Simulation summary

optB86b-vdW predicts that the bilayer of one H-MoTe2 layer on one polar α-In2Se3-type Ga2Te3 layer (2×2 on √3×√3 cells, rotated by 30°, the polar layer strained to fit, the polar layer's dipole away from H-MoTe2, which lies on its sixfold side) (remark: not checked against measurements; rough, as the gap is nearly or fully closed) has a valence band offset (H-MoTe2's edge minus the polar layer's) of -0.060 eV, a valence band edge of H-MoTe2 relative to the vacuum below the polar layer of -4.446 eV, a conduction band offset (H-MoTe2's edge minus the polar layer's) of 1.054 eV and a conduction band edge of H-MoTe2 relative to the vacuum below the polar layer of -3.271 eV.